Calculated properties

compound & symmetry & case & theory & electron affinity [eV] \\
\hline
MgHgSe2 & Cm & (010) surface, 8.6 Å film & HSE06 hybrid DFT & 4.1 \\